First-principles data

BaGe3 (space group P6_3/mmc, No. 194) by r2SCAN (remark: In frozen waves, with the same functional and other k-points, the mode nearest to the one at 124 cm⁻¹ lies at 114, so that frequency is doubtful; In frozen waves, with the same functional and other k-points, the mode nearest to the one at 168 cm⁻¹ lies at 180, so that frequency is doubtful) -> percent change of axes for 1 percent of volume (a) 0.33, percent change of axes for 1 percent of volume (c) 0.34
ordered CdTe0.5Se0.5 (space group I-42d, No. 122) by r²SCAN+rVV10 -> percent change of axes for 1 percent of volume (a) 0.34, percent change of axes for 1 percent of volume (c) 0.32
ordered W0.875Mo0.125Se2 (space group P-6m2, No. 187) by r²SCAN+rVV10 -> percent change of axes for 1 percent of volume (a) 0.13, percent change of axes for 1 percent of volume (c) 0.75
Cu2GaAlSe2S2 (space group C2) by r2SCAN -> percent change of axes for 1 percent of volume (a) 0.34, percent change of axes for 1 percent of volume (b) 0.30, percent change of axes for 1 percent of volume (c) 0.35